Simulation summary

Compound; Symmetry; Case; Functional; Lowest optical phonon at the zone centre (negative if imaginary) [cm⁻¹]
hexagonal CuAl; P-6m2, No. 187; under uniaxial strain of -2.25% in the [0001] direction; GGA-PBE; 183.7
TiO2(B); C2/m; -; Buckingham (force field); 154.1
tetragonal LiNd2AgP4; P-4m2, No. 115; -; PET-OMat-S (machine-learned potential); -267.5
InGa3Se3S; P3m1; -; PET-OMat-S+D3(BJ) (machine-learned potential); 19.68
Hg2ZnTe3; C2; -; PET-OMat-S+D3(BJ) (machine-learned potential); 29.56
Si4GeSn3; Cm; -; GFN1-xTB (tight binding); -35.42
rhombohedral Cu2Co3Ni3; R-3m, No. 166; -; EAM (force field); 94.43
L12 Au3Ni; -; under 4 GPa pressure; PET-OMat-S (machine-learned potential); 85.65
tetragonal lutetium scandium oxide (LuScO3); I4/mcm, No. 140; with the lattice vectors of BiScO3; GGA-PBE; -260.0
monoclinic disilver carbonate; -; +4.5% biaxial strain parallel to (100); GGA-PBEsol; 25.15
trigonal Si2CGe; P3m1, No. 156; under uniaxial strain of -3.6% in the [0001] direction; PET-OMat-S (machine-learned potential); 101.2
cubic thorium hexaboride (ThB6); Pm-3m, No. 221; +1.6% biaxial strain parallel to (001); MACE-MPA-0 (machine-learned potential); 80.90